| formula | symmetry | case | theory | result |
|---|---|---|---|---|
| Cu2ZnCdV2O8 | C2/m | +3% biaxial strain in the (001) plane | r²SCAN | longest Zn bond length in the first coordination shell 2.147 Å; ε⊥ (normal to the (001) plane) -2.548 % |
| Cu2ZnSiS4 | Pmn21 | +0.75% uniaxial strain along [001] | r²SCAN | longest Zn bond length in the first coordination shell 2.366 Å; mean transverse strain ε_trans -0.180 % |
| orthorhombic ZnGeN2 | #33 | - | r²SCAN | longest Zn bond length in the first coordination shell 2.045 Å |
| orthorhombic Se2 Te1 Zn3 | #44 | +3% biaxial strain parallel to (001) | r²SCAN | longest Zn bond length in the first coordination shell 2.659 Å; ε⊥ (normal to the (001) plane) -3.548 % |
| orthorhombic In1 Si1 Te4 Tl1 Zn1 | #23 | uniaxial [100] strain of +1% | HSE06 | longest Zn bond length in the first coordination shell 2.700 Å; mean transverse strain ε_trans -0.249 % |